Simulation summary

Calculations on a PbSb2O6-type SrSb2O6(10-11) slab (P-31m) with r2SCAN meta-GGA yield a surface energy per unit area of 0.99 J m⁻².
Calculations on the (210) surface of TiVP (Pnma) with r2SCAN meta-GGA yield a surface energy per unit area of 2.15 J m⁻².
Calculations on a half-Heusler ZrRhBi(331) slab with r2SCAN meta-GGA (remark: may be polar) yield a surface energy per unit area of 1.66 J m⁻².
With r2SCAN meta-GGA, we obtain for a W3Mo(211) slab (Fm-3m) a surface energy per unit area of 3.57 J m⁻².
With r2SCAN meta-GGA, we obtain for the (010) surface of CaNb2O4 (Pbcm) a surface energy per unit area of 1.36 J m⁻².
With r2SCAN meta-GGA, we obtain for a HgIn4Te3(111) slab (P2/c) a surface energy per unit area of 0.25 J m⁻².
With r2SCAN meta-GGA, we obtain for a Pt3AuB(41-50) slab (P-62m) a surface energy per unit area of 1.50 J m⁻².
Calculations on the (103) surface of RhCu2Ga7 (P4/mnc) with r2SCAN meta-GGA yield a surface energy per unit area of 0.90 J m⁻².
Calculations on the (010) surface plane of YScO2(O2) (Cm) with r2SCAN meta-GGA yield a surface energy per unit area of 1.37 J m⁻².
Calculations on a RbScF4(001) slab (Pmmn) with r²SCAN+rVV10 yield a surface energy per unit area of 0.41 J m⁻².
With r²SCAN+rVV10, we obtain for the (100) surface of NbBr4 (C2/m) a surface energy per unit area of 0.14 J m⁻².
Calculations on a PbLa2Te4(211) slab (I-42d) with r²SCAN+rVV10 yield a surface energy per unit area of 0.58 J m⁻².
Calculations on a Sc3O2N(103) slab (Immm) with r2SCAN meta-GGA yield a surface energy per unit area of 1.36 J m⁻².
With r2SCAN meta-GGA, we obtain for a CoSn2(110) slab (I4/mcm) a surface energy per unit area of 0.74 J m⁻².
Calculations on a KNa2Sb(331) slab (Fm-3m) with r2SCAN meta-GGA yield a surface energy per unit area of 0.37 J m⁻².
Calculations on the (114) surface of In4Sb3Se (I-42m) with r²SCAN+rVV10 yield a surface energy per unit area of 0.49 J m⁻².